The Ca-Be pair (Ca_Ga–Be_Ga) in wurtzite gallium nitride (charge -1, spin 1/2, about C1 symmetry, nucleus: Ga with 4 N at 1.94 to 1.96 Å, 3.25 Å from the atom with the most spin) was studied in HSE06 (remark: the isotropic part lacks core polarization), where its ⁶⁹Ga A-tensor eigenvalue of least magnitude equals -10.8 MHz, its ⁶⁹Ga principal hyperfine coupling constant (second largest in magnitude) equals -12.5 MHz and its largest-magnitude principal value of the ⁶⁹Ga hyperfine tensor equals -13.2 MHz.

Within HSE06, the H-Ga pair (H_i–Ga_Mg) in periclase (magnesium oxide) (charge +1, spin 1/2, about C4v symmetry, nucleus: Ga with 1 H at 1.70 Å and 5 O at 1.85 to 2.12 Å, part of the defect, 1.7 Å from the atom with the most spin) (remark: this charge is never the stable one; the isotropic part lacks core polarization) is found to have a ⁶⁹Ga A-tensor eigenvalue of least magnitude of 4086 MHz, a ⁶⁹Ga principal hyperfine coupling constant (second largest in magnitude) of 4086 MHz and a largest-magnitude principal value of the ⁶⁹Ga hyperfine tensor of 4292 MHz.

Be on Ga's site next to O on As's site in zinc-blende GaAs in F-43m (charge -1, spin 1/2, about Cs symmetry, nucleus: Ga with 4 As at 2.44 to 2.46 Å, 4.06 Å from the atom with the most spin) was studied in HSE06 (remark: this charge is never the stable one; the isotropic part lacks core polarization), where its ⁶⁹Ga A-tensor eigenvalue of least magnitude equals 119 MHz, its ⁶⁹Ga principal hyperfine coupling constant (second largest in magnitude) equals 121 MHz and its largest-magnitude principal value of the ⁶⁹Ga hyperfine tensor equals 140 MHz.

Ti substituting for Ga (Ti_Ga) in zinc-blende gallium phosphide in F-43m (charge 0, spin 1/2, about D2 symmetry, nucleus: Ga with 4 P at 2.36 to 2.37 Å, 3.88 Å from the atom with the most spin, mean of 4 alike) was studied in HSE06 (remark: the isotropic part lacks core polarization), where its ⁶⁹Ga A-tensor eigenvalue of least magnitude equals 1.85 MHz, its ⁶⁹Ga principal hyperfine coupling constant (second largest in magnitude) equals 2.96 MHz and its largest-magnitude principal value of the ⁶⁹Ga hyperfine tensor equals 3.23 MHz.

Within HSE06, Ca on Ga's site next to a vacancy of O in β-Ga2O3 in C2/m (charge +2, spin 1/2, on the Ga site with 4 O at a mean 1.84 Å and the O site with 3 Ga at a mean 1.91 Å, about C1 symmetry, nucleus: Ga with 4 O at 1.83 to 1.86 Å, 3.36 Å from the atom with the most spin) (remark: the isotropic part lacks core polarization) is found to have a ⁶⁹Ga A-tensor eigenvalue of least magnitude of -13.3 MHz, a ⁶⁹Ga principal hyperfine coupling constant (second largest in magnitude) of -14.7 MHz and a largest-magnitude principal value of the ⁶⁹Ga hyperfine tensor of -15.0 MHz.

The Zn-Ga pair (Zn_Al–Ga_Al) in α-alumina in R-3c (charge +1, spin 1, about C1 symmetry, nucleus: Ga with 6 O at 1.88 to 2.08 Å, part of the defect, 4.92 Å from the atom with the most spin) was studied in HSE06 (remark: HSE06, which gave the structure, may spread the hole too far; the isotropic part lacks core polarization), where its ⁶⁹Ga A-tensor eigenvalue of least magnitude equals -13.7 MHz, its ⁶⁹Ga principal hyperfine coupling constant (second largest in magnitude) equals -15.3 MHz and its largest-magnitude principal value of the ⁶⁹Ga hyperfine tensor equals -15.5 MHz.